According to PBEsol+D3(BJ), the (0001) β-silicon nitride surface in P63/m, #176 (4.4 Å slab) has an ionization energy of 5.82 eV.

At the LDA level, a 2D sheet of Hf2Pt2Se3S5 shows an ionization energy of 5.87 eV.

At the HSE06@PBE level, the (100) R-niobia surface (19.3 Å slab) shows an ionization energy of 7.00 eV. Experimentally, Nb2O5 (phase not stated) has an ionisation energy of 7.79 eV.

At the PW91 level, the (11-20) CdHgSeTe surface in R3m, #160 (4.6 Å slab) shows an ionization energy of 5.39 eV.

At the vdW-DF-cx level, the (11-20) surface of HfSiC2 in R3m (9.9 Å film) shows an ionization energy of 3.91 eV.

According to GGA-PBE, the (11-20) surface of AgInS2 in R-3m (7.6 Å film) has an ionization energy of 6.41 eV.

At the GGA-PBE level, the (0001) trigonal tellurium surface in P3121, #152 (6.0 Å slab) shows an ionization energy of 5.57 eV. When Te (P3121) is measured, the ionisation energy is 4.9 eV (photoemission threshold).

According to HSE06, the (11-20) ordered GaP0.8As0.2 surface in R3m, #160 (7.8 Å slab) has an ionization energy of 5.71 eV.

According to PBE+D3(BJ), a 2D sheet of W2MoS5Se in Cm, #8 (N = 2 layers) (remark: doubtful) has an ionization energy of 5.44 eV.

According to LDA, the (100) InScO3 surface in C2/m, #12 (5.7 Å slab) has an ionization energy of 6.47 eV.

According to GGA-PBE, the (100) ordered Mg0.5Zn0.5F2 surface in P-421m, #113 (7.1 Å slab) has an ionization energy of 8.89 eV.

At the GGA-PBEsol level, the (010) surface of Ba2LaTaO6 in C2/m (6.1 Å film) shows an ionization energy of 4.60 eV.

At the GGA-PBEsol level, a (010) slab of tantalum(V) oxide (Ta2O5) in Cmmm, #65 (19.5 Å slab) shows an ionization energy of 5.64 eV.

According to HSE06, a neutral Se vacancy in a sheet of WSeTe (36-atom cell) has an ionization energy of 5.17 eV.

At the LDA level, a (001) slab of yttrium niobate (YNbO4) in P2/c, #13 (5.3 Å slab) shows an ionization energy of 7.58 eV.

At the r2SCAN+D3(BJ) level, the (11-20) ordered Ge0.5Si0.5C surface in R3m, #160 (film thickness: 9.5 Å, termination: H) shows an ionization energy of 4.96 eV.